{"formula": "Ir2CuAgAl4", "sg": "C222", "xc": "DFT (r2SCAN)", "volume [Å³ per atom]": 14}
{"formula": "SrMgZnIn2", "sg": "I-4m2", "xc": "DFT (PBEsol)", "density of states within about 0.2 eV of the Fermi level [states/eV per atom]": 0.455, "shear modulus (Hill average) [GPa]": 17.74, "Young's modulus (Hill average) [GPa]": 46.80, "elastic constant C11 [GPa]": 56.24, "elastic constant C12 [GPa]": 32.71, "elastic constant C13 [GPa]": 36.80}
{"formula": "LaYV2O8", "sg": "I-4m2", "case": "at 3 GPa", "xc": "DFT (PBEsol)", "volume [Å³ per atom]": 14}
{"formula": "CdAg", "sg": "R-3m", "xc": "LDA (VWN)", "remark": "doubtful", "mean Fermi velocity [10⁵ m/s]": 12.91}
{"formula": "Ba3Sr", "sg": "P-6m2", "xc": "HISS", "density of states within about 0.2 eV of the Fermi level [states/eV per atom]": 1.255}
{"formula": "Bi2Te2O7", "sg": "C2/m", "xc": "DFT (r2SCAN)", "lowest optical phonon at the zone centre (negative if imaginary) [cm⁻¹]": -63.33, "mean electronic relative permittivity": 4.715, "long-wavelength refractive index (mean over directions)": 2.171}
{"formula": "cubic CdO2", "sg": "Pa-3", "xc": "DFT (r2SCAN)", "volume [Å³ per atom]": 13}
{"formula": "NbNiGe", "sg": "P4/nmm", "xc": "DFT (r2SCAN)", "resistivity from phonons at 300 K (in the basal plane) [μΩ cm]": 51.09, "resistivity from phonons at 300 K (along c) [μΩ cm]": 19.65, "electron-phonon coupling constant λ": 0.399, "electrons' mean free path at 300 K [nm]": 4.017}
{"formula": "CaNiC", "sg": "P42/mmc", "case": "on the lattice of CaNiN", "xc": "hybrid DFT (HSE06)", "calculated band gap [eV]": 0.0}
{"formula": "BiGaWO6", "sg": "P312", "xc": "hybrid DFT (HSE06)", "calculated band gap [eV]": 2.6}
{"formula": "TaFeCoSi", "sg": "F-43m", "xc": "r²SCAN+rVV10", "net moment [μB per atom]": 0.5}
{"formula": "MgAg2SiSe4", "sg": "I-42m", "case": "uniaxially strained by +3% along [001]", "xc": "DFT (r2SCAN)", "energy relative to the unstrained cell [meV/atom]": 2.347, "uniaxial stress, positive in tension [GPa]": 1.035}
{"formula": "Zr4Ga2CN", "sg": "P-3m1", "xc": "WC", "remark": "doubtful: the average over energy may be far from the value at the Fermi level itself, and can even change the other way", "density of states within about 0.2 eV of the Fermi level [states/eV per atom]": 0.348}
{"formula": "Y2NiCu", "sg": "Amm2", "xc": "hybrid DFT (HSE06)", "lowest optical phonon at the zone centre (negative if imaginary) [cm⁻¹]": 118.5}
{"formula": "Hf3MoIr2", "sg": "Cmmm", "xc": "PET-MAD-S 1.6 (machine-learned potential)", "shear modulus (Hill average) [GPa]": 74.29, "Young's modulus (Hill average) [GPa]": 196.1, "Poisson's ratio (Hill average)": 0.320, "longitudinal speed of sound in a polycrystal [km/s]": 4.179, "transverse speed of sound in a polycrystal [km/s]": 2.152, "elastic Debye temperature [K]": 276.2}
{"formula": "NbAu2", "sg": "I4/mmm", "xc": "DFT (r2SCAN)", "density [g/cm³]": 15.43, "mean distance to the nearest neighbour [Å]": 2.838, "lattice constant a [Å]": 3.445, "lattice constant c [Å]": 8.826, "mean distance from the Au site to its 10 nearest neighbours [Å]": 2.863}
{"formula": "KScTe2", "sg": "R-3m", "xc": "DFT (PBEsol)", "volume [Å³ per atom]": 31}
{"formula": "LaInTe2", "sg": "R3m", "case": "+2% uniaxial strain along [11-20], other dimensions held", "xc": "DFT (PBEsol)", "remark": "doubtful", "static permittivity": 28}
{"formula": "Mg3Sn2Se5", "sg": "R-3m", "xc": "MACE-MPA-0 (machine-learned potential)", "remark": "without LO-TO splitting", "top optical phonon [cm⁻¹]": 290}
{"formula": "Si2TeS3", "sg": "C2", "xc": "DFT (r2SCAN)", "mean lattice thermal conductivity at 300 K [W/(m K)]": 8.168, "mean lattice thermal conductivity at 300 K with a single isotope of each element [W/(m K)]": 8.392}
{"formula": "magnesium selenate (MgSeO4)", "sg": "I-4", "xc": "DFT (PBEsol)", "remark": "without LO-TO splitting", "top optical phonon [cm⁻¹]": 885}
{"formula": "NaLiH4O2BrI", "sg": "Pm", "xc": "DFT-LDA", "volume [Å³ per atom]": 14}
{"formula": "hexagonal InGaO3", "sg": "P63/mmc", "observed": "InGaO3 (β-Ga2O3 type, C2/m): band gap 3.3 eV (approximate)", "xc": "hybrid DFT (HSE06)", "calculated band gap [eV]": 3.2}
{"formula": "Mo2IrSi3", "sg": "P4/mmm", "case": "+1% (110) biaxial strain", "xc": "hybrid DFT (HSE06)", "lowest optical phonon at the zone centre (negative if imaginary) [cm⁻¹]": 34.45}